formula  case  functional  remark  saddle-point energy relative to the neutral site and H2O at infinite separation [eV]
normal Al–O bond near the Al2O3/Ge interface on the (001) face  0.9 Å into the amorphous Al2O3 from interface 1, the upper (001) face of Ge against Al2O3, total charge 0, reaction: Al-O + H2O → Al-OH + H-O  HSE06  one path at one site in one model; an end point may not be fully relaxed; more than one step, with one saddle converged; not checked against measurements  0.36
near-interface Si-O bond in HfO2/SiO2 on Si0.75Ge0.25(001) strained to the Si lattice  1.7 Å into the amorphous SiO2 from interface 1, the upper (001) face of Si0.75Ge0.25 against SiO2, total charge 0, reaction: among the atoms of Si-O + H2O, a step that breaks Hf-O and O-H and forms O-H and Si-O  HISS  one path at one site in one model; a more direct path may be much lower; an end point may not be fully relaxed; not checked against measurements  1.59